Calculated properties

Compound; Case; Theory; Remark; Adsorption energy (negative if bound) [eV]; Change in adsorption energy from the clean surface (positive if weaker) [eV]
Cl adatom on Ru(0001) already carrying 9.8 O atoms/nm²; supercell area of 1.02 nm²; r²SCAN+rVV10//rev-vdW-DF2; the same calculation in rev-vdW-DF2 missed its lab check on clean surfaces; -3.44; 0.76
CH3OH adsorbed on Mo(110) precovered with 1.8 CH2CHCHCH2 per nm²; 1.12 nm² cell; optB88-vdW//rev-vdW-DF2; "the same calculation in rev-vdW-DF2 missed its lab check on clean surfaces; the layer has a lower arrangement that the search missed"; -0.76; 0.11